CuInTe2(103)/AgGaTe2(103) interface, fit 2 / r2SCAN+rVV10 (remark: not checked against measurements) / valence band discontinuity ΔEv (positive if higher in CuInTe2) 0.29 eV / conduction band discontinuity ΔEc (positive if higher in CuInTe2) -0.03 eV
Pbcn MgTe2O5(010) on P63/m LaBr3(10-11) / r2SCAN+rVV10 with HSE06 band edges / valence band discontinuity ΔEv (positive if higher in MgTe2O5) 0.89 eV / conduction band discontinuity ΔEc (positive if higher in MgTe2O5) -0.24 eV